Computed values

With LAK on r2SCAN geometries, we obtain for an O atom (bonded to 4 In; 2.36 Å from the defect) at interstitial H (charge +1; as a hydroxyl; nearest metals Ga at 2.3 Å, In at 2.7 Å, In at 2.7 Å, In at 2.9 Å and In at 2.9 Å) in amorphous mixed oxide of indium, gallium and zinc in the atomic proportions 3:1:2 (remark: such values missed their lab check; a learned potential made the glass; includes a lasting rearrangement of the glass) an oxygen-17 quadrupolar coupling C_Q of -2.85 MHz.
With r2SCAN, we obtain for amorphous indium zinc oxide (In:Zn = 1:5 in atomic ratio) with interstitial fluorine (charge -1, as a fluoride ion, with F bonded to Zn at 1.96 Å, Zn at 2.04 Å, Zn at 2.10 Å) (remark: a learned potential made the glass) a highest harmonic frequency from a partial Hessian of the defect atoms only of 430 1/cm and a net Bader charge of that fluorine atom of -0.80 e.
Calculations on Ti–N bond breaking by acid (H<sub>3</sub>O⁺) hydrolysis at an oxidized titanium nitride surface in water (cluster model: TiF<sub>3</sub>-NHTi(OH)<sub>3</sub>) (3 further explicit waters, etchant at 1 mol/L, hydrolysis) with ωB97M-V/SMD//B3LYP-D4 (remark: this method missed its lab check; the metal has fewer neighbors than in many solids, so may react far more easily than its film; the metal may hold too few waters; ωB97M-V's barriers on metals are below measured ones; forms with a further bridge, which can be much lower, were left out) yield a Gibbs free energy barrier at 25 °C (largest rise from the reactants or any preceding minimum) of 40.0 kJ mol⁻¹ and a base-10 logarithm of the per-bond Eyring rate in s⁻¹ at 25 °C and an etchant concentration of 1 mol L⁻¹ of 5.8.
With r2SCAN+rVV10 on r2SCAN geometries, we obtain for an extra Sn atom in amorphous La2O3 (mean over cells' lowest sites) (remark: not checked against measurements; a learned potential made the glass) a trap level E<sub>t</sub> − E<sub>v</sub> (2+/4+) of 1.32 eV and a trap level E<sub>t</sub> − E<sub>v</sub> (0/2+) of 2.90 eV.